Formula, System, Method, Energy of the highest occupied state referenced to the atom-side vacuum level [eV], Lowest unoccupied level relative to vacuum on the atom side [eV]
single Pb atom on freestanding monolayer 1H-WS2 with a V_W defect, "adsorption minimum, periodically repeated 80-atom sheet", HSE06+rVV10 on r2SCAN+rVV10 geometries, -5.26, -4.57